DFT results

When tetragonal AuSn₂In (P4/mmm, tetragonal) is calculated with GGA-PBEsol, the bulk modulus is 70 GPa.

When cubic ScTiCo₄ (F-43m, cubic) is calculated with GGA-PBEsol, the Drude plasma energy (mean over directions) is 3.161 eV, the resistivity times mean free path, ρλ (mean over directions) is 10.84 10⁻¹⁶ Ω m², the Poisson's ratio (Hill average) is 0.295, the longitudinal speed of sound in a polycrystal is 6.699 km/s, the transverse speed of sound in a polycrystal is 3.613 km/s and the elastic Debye temperature is 521.1 K.

When W2Ru3Cu3 (Amm2) is calculated with PET-OMAD-S (machine-learned potential), the bulk modulus is 262 GPa.

When monoclinic Y₃LuGaB₃ (Cm, monoclinic) is calculated with GGA-PBEsol, the formation energy is -0.3 eV/atom.

When tetragonal La₃Zn₂Ga (P4/mmm, tetragonal) (ε_biax = -0.75% in the (100) plane) is calculated with AM05, the density of states within about 0.2 eV of the Fermi level is 1.101 states/eV per atom.

When rhombohedral AlB₃Sb₄ (R3m, rhombohedral) is calculated with r2SCAN+SOC, the volume is 21 Å³/atom.

Experiment gives H4NF (solid, P63mc) a density of 1.009 g/cm³ (298 K, hexagonal). We ran r²SCAN on H4NF (P-43m) and found that its lattice constant a is 3.261 Å, its density is 1.774 g/cm³, its mean distance to the nearest neighbour is 1.161 Å and its mean distance from N to its 4 nearest neighbours is 1.036 Å.

When trigonal ordered Pb₂GeSe₀.₅Te₂.₅ (P3m1, trigonal) is calculated with PET-OMat-S (machine-learned potential), the volume is 32 Å³/atom.

We ran GGA-PBEsol on orthorhombic phosphorus pentaselenide (Fdd2, orthorhombic) and found that its hole mass (harmonic mean over directions) is 0.967 m_e.

We ran r²SCAN on monoclinic ordered BeZn₀.₅Cd₀.₅S₂ (Pc, monoclinic) (remark: without LO-TO splitting) and found that its highest zone-center phonon is 562 cm-1.

When hexagonal krypton (P6₃/mmc, hexagonal) (under 1 GPa) is calculated with PET-OMat-S+D3(BJ) (machine-learned potential), the volume is 41 Å³/atom.

We ran HISS on orthorhombic YCoAl₂ (Cmcm, orthorhombic) and found that its volume is 17 Å³/atom.

When rhombohedral CaCu₄As₂ (R-3m, rhombohedral) is calculated with GGA-PBEsol, the volume is 15 Å³/atom.

We ran r²SCAN on rhombohedral ordered InAs₀.₈Sb₀.₂ (R3m, rhombohedral) (under 0.5 GPa) and found that its lattice constant a is 4.371 Å, its lattice constant c is 53.58 Å, its density is 5.594 g/cm³, its mean distance to the nearest neighbour is 2.653 Å, its shortest distance from As to its first shell of neighbours is 2.628 Å and its longest distance from As to its first shell of neighbours is 2.662 Å.

When tetragonal CuAl₂AsTe₂ (I-4m2, tetragonal) is calculated with HSE, the computed band gap is 1.7 eV.

We ran PET-OMat-S (machine-learned potential) on rhombohedral zinc silicon nitride (R-3m, rhombohedral) and found that its volume is 9 Å³/atom.

When tetragonal CsRbTe (P4/nmm, tetragonal) is calculated with HSE, the computed smallest direct gap is 2.629 eV.

We ran HSE on cubic RhPdZnGa (F-43m, cubic) (remark: doubtful: it includes the strain energy of another functional's geometry) and found that its formation energy is -0.8 eV/atom.

When orthorhombic ordered Hg₀.₂₅Cd₀.₇₅O (Pmmm, orthorhombic) (uniaxial strain ∥ [010]: -1.5%) is calculated with PET-OMat-S (machine-learned potential), the energy relative to the unstrained cell is 0.865 meV/atom and the uniaxial stress, positive in tension is -1.329 GPa.

We ran GGA-PBEsol on trigonal YGaN₂ (P3m1, trigonal) and found that its shear modulus (Hill average) is 37.31 GPa, its Young's modulus (Hill average) is 102.1 GPa, its elastic constant C11 is 186.7 GPa, its elastic constant C12 is 90.44 GPa and its elastic constant C13 is 105.9 GPa.

We ran PET-MAD-S 1.6 (machine-learned potential) on orthorhombic ordered InGaGeTe₂.₅Se₀.₅ (Amm2, orthorhombic) and found that its volume is 27 Å³/atom.

When trigonal GaAlBP₃ (P3m1, trigonal) (under 4 GPa) is calculated with r²SCAN, the volume is 17 Å³/atom.

We ran GGA-PBEsol on tetragonal HfSc₃Ta₄Ga₄ (I4mm, tetragonal) (uniaxial strain ∥ [100]: -4.5%) and found that its volume is 18 Å³/atom.

When cubic calcium indate (Fd-3m, cubic) (ε_biax = -3.6% in the (001) plane) is calculated with SevenNet-0 (machine-learned potential), the lowest optical phonon at the zone centre (negative if imaginary) is 75.68 cm⁻¹.